First-principles data

1. barium strontium silver phosphide BaSrAg2P2 (space group P-3m1): MS-PBEl (remark: doubtful: the gap is so narrow that the bands may be inverted) hole mass (harmonic mean over directions) 0.093 m_e
2. half-Heusler VCoGe: DFT (LDA) (remark: doubtful) hole mass (harmonic mean over directions) 0.689 m_e
3. pyrite-type GeN2 (space group Pa-3), under uniaxial strain of -3% in the [111] direction: TASK onset of strong absorption (10 per μm) 4.888 eV, reflectance at 589 nm 17.51 %, refractive index at 589 nm 2.439, extinction coefficient at 589 nm 0.000, refractive index at 193 nm 3.167, extinction coefficient at 193 nm 0.507
4. C2H4As4 (space group Cc): HSE06+D3(BJ) theoretical smallest direct gap 2.363 eV